DFT results

Within one-shot HSE06 on r2SCAN+rVV10 orbitals and geometries, a free-standing (100) film of 6 cation layers cut from monoclinic (P21/c) HfO2 (with 1 × (O replaced by NH) on each face per 27 Å² cell) (remark: not checked against measurements; sensitive to the arrangement of H) is found to have an ionisation potential shift relative to the clean slab (measured from the bulk valence band maximum, averaged over the two faces) of -1.58 eV. Within one-shot HSE06 on r2SCAN+rVV10 orbitals and geometries, a freestanding (111)-oriented ZrO2 thin film 5 cation layers thick, cut from the ferroelectric orthorhombic Pca2_1 phase (bulk P along [001], NH-substituted surfaces (2 O replaced per 46 Å² on each)) (remark: not checked against measurements; sensitive to the arrangement of H) is found to have an ionisation potential shift relative to the clean slab (measured from the bulk valence band maximum, averaged over the two faces) of -1.27 eV.